Calculated properties

According to DFT-PBEsol, V$_{2}$Ru$_{3}$Ir$_{3}$ [R$\bar{3}$m, rhombohedral] (1/1 SL) has an electronic density of states near the Fermi level (within about 0.4 eV) of 0.824 states/eV per atom, a Hill shear modulus of 186.0 GPa, an E$_{VRH}$ of 470.4 GPa, a Poisson's ratio ν$_{H}$ in the Hill approximation of 0.264, a longitudinal sound speed in the polycrystalline material of 6.191 km/s and a speed of sound (shear waves, polycrystal) of 3.504 km/s. According to DFT (LDA), NbMoCN [P-3m1] (2 + 2 superlattice) has an electronic density of states near the Fermi level (within about 0.4 eV) of 0.540 states/eV per atom. According to DFT-r2SCAN, Heusler MnCo2Si [Fm-3m] has an electronic density of states near the Fermi level (within about 0.4 eV) of 0.304 states/eV per atom, a spin polarisation of the electronic states near the Fermi level of 85.85 %, a highest spin magnetic moment among all atomic sites of 3.153 μB and a local orbital moment on the most magnetic species of 0.010 μB. When it is measured, the ordered moment is 3.6 μB (L21, for Mn). According to v2-sregTM, IrPtAl2 [R-3m] (2 + 2 superlattice) has an electronic density of states near the Fermi level (within about 0.4 eV) of 0.451 states/eV per atom. According to SG4, AgAu [P4/nmm, tetragonal] (2/2 SL) has an electronic density of states near the Fermi level (within about 0.4 eV) of 0.277 states/eV per atom. According to DFT-PBEsol, B2 VFe has an electronic density of states near the Fermi level (within about 0.4 eV) of 1.329 states/eV per atom, a spin polarisation of the electronic states near the Fermi level of 45.60 % and a highest spin magnetic moment among all atomic sites of 0.903 μB. In the lab, it shows an ordered moment of 1.14 μB (CsCl type, ordered, for Fe, approximate, derived from sublattice moments of 80% ordered sample). According to DFT-PBEsol, ordered SrGe$_{0.25}$Si$_{0.75}$ [Pmm2, orthorhombic] has an electronic density of states near the Fermi level (within about 0.4 eV) of 0.416 states/eV per atom. At the DFT-PBEsol level, SrCoPdGa [Pmm2, orthorhombic] (1/1 SL) shows an electronic density of states near the Fermi level (within about 0.4 eV) of 0.756 states/eV per atom, a spin polarisation of the electronic states near the Fermi level of -47.30 % and a highest spin magnetic moment among all atomic sites of 1.102 μB. At the DFT-PBEsol level, MnNiN [P2$_{1}$2$_{1}$2, orthorhombic] (2/2 SL) shows an electronic density of states near the Fermi level (within about 0.4 eV) of 0.661 states/eV per atom, a spin polarisation of the electronic states near the Fermi level of -9.79 % and a highest spin magnetic moment among all atomic sites of 1.518 μB. At the optB86b-vdW level, FeNiGe$_{2}$ [P6/mmm, hexagonal] (2/2 SL) shows an electronic density of states near the Fermi level (within about 0.4 eV) of 0.683 states/eV per atom, a spin polarisation of the electronic states near the Fermi level of -35.19 % and a highest spin magnetic moment among all atomic sites of 1.331 μB. According to v2-sregTM, TaIrP [Pnma, orthorhombic] has an electronic density of states near the Fermi level (within about 0.4 eV) of 0.642 states/eV per atom. At the DFT-PBEsol level, TaTi [P4/nmm, tetragonal] (2/2 SL) shows an electronic density of states near the Fermi level (within about 0.4 eV) of 1.685 states/eV per atom. According to DFT-r2SCAN, Zr$_{4}$Pt$_{4}$SiGe$_{3}$ [Pm, monoclinic] has an electronic density of states near the Fermi level (within about 0.4 eV) of 0.242 states/eV per atom. According to DFT-PBEsol, TiMo [Pmmm, orthorhombic] (1/1 SL) has an electronic density of states near the Fermi level (within about 0.4 eV) of 1.198 states/eV per atom. According to DFT-PBEsol, V$_{2}$Cr$_{2}$GaSnC$_{2}$ [P3m1, trigonal] (1/1 SL) has an electronic density of states near the Fermi level (within about 0.4 eV) of 0.845 states/eV per atom, a spin polarisation of the electronic states near the Fermi level of 1.44 % and a highest spin magnetic moment among all atomic sites of 0.310 μB. According to DFT-r2SCAN, Hf$_{2}$Sc$_{2}$IrNi$_{2}$Zn [R$\bar{3}$m, rhombohedral] (2/2 SL) has an electronic density of states near the Fermi level (within about 0.4 eV) of 0.677 states/eV per atom. According to DFT-HSE06, FeCoRuGe [F$\bar{4}$3m, cubic] (1/1 SL) has an electronic density of states near the Fermi level (within about 0.4 eV) of 0.161 states/eV per atom, a spin polarisation of the electronic states near the Fermi level of 93.65 %, a Hill shear modulus of 86.91 GPa, an E$_{VRH}$ of 229.2 GPa, a highest Gamma-point phonon wavenumber of the calculated cell of 247.7 cm⁻¹ and a highest spin magnetic moment among all atomic sites of 3.363 μB. According to DFT (LDA), ordered Os$_{4}$Al$_{0.5}$Ga$_{0.5}$ [P4/m, tetragonal] (1/1 SL) has an electronic density of states near the Fermi level (within about 0.4 eV) of 0.965 states/eV per atom. According to DFT-HSE06, Cu₂MoTaTi₂ [P2₁/m, No. 11] (superlattice, 2/2 stacking) has an electronic density of states near the Fermi level (within about 0.4 eV) of 0.561 states/eV per atom. According to DFT-r2SCAN, NdPt$_{2}$Si$_{2}$ [I4/mmm, tetragonal] (remark: doubtful: the cell isn't fully relaxed) has an electronic density of states near the Fermi level (within about 0.4 eV) of 1.135 states/eV per atom, a spin polarisation of the electronic states near the Fermi level of 46.66 % and a highest spin magnetic moment among all atomic sites of 2.968 μB. At the DFT-r2SCAN level, Hf$_{2}$AuAl [I4/mmm, tetragonal] shows an electronic density of states near the Fermi level (within about 0.4 eV) of 0.775 states/eV per atom. At the DFT-r2SCAN level, NbB$_{2}$ [R$\bar{3}$m, rhombohedral] shows an electronic density of states near the Fermi level (within about 0.4 eV) of 0.139 states/eV per atom. At the DFT-PBEsol level, Ta2MoWN2 [P21/m] (2 + 2 superlattice) shows an electronic density of states near the Fermi level (within about 0.4 eV) of 0.270 states/eV per atom. At the r2SCAN-L level, W$_{2}$IrPt [P2/m, monoclinic] (2/2 SL) shows an electronic density of states near the Fermi level (within about 0.4 eV) of 0.528 states/eV per atom.